## Bi2Sb2Se3Te3 (space group Cm)
HSE06@PBE results
calculated band gap: 0.45 eV

## Si7C (space group C2/m, no. 12), +2.25% biaxial strain in the (001) plane, other dimensions held
GFN1-xTB (tight binding) results
calculated band gap: 0.00 eV

## yttrium orthotantalate (YTaO4) (space group C2/c, no. 15)
DFT-HSE06 results
calculated band gap: 5.13 eV
experiment: YTaO4 (phase not stated): optical gap 5.0 eV (luminescence excitation spectrum)

## WVS2Se2 (space group P3m1, no. 156), +2% biaxial strain in the (0001) plane, other dimensions held
SCAN results
calculated band gap: 0.00 eV